- YReCo (Imma): r²SCAN modulus of rigidity 56 GPa, Young's modulus 148 GPa